Cu3Au-type HfPt3, under biaxial strain of -1.5% in the (001) plane
functional: r2SCAN+D3(BJ)-ATM+SOC
density of states within about 0.2 eV of the Fermi level: 0.053 states/eV per atom
energy relative to the unstrained cell: 9.327 meV/atom
mean in-plane stress, positive in tension: -6.446 GPa

CsRbThSnS4 [P2/m]
functional: mBEEF
mean electron effective mass: 0.90 electron masses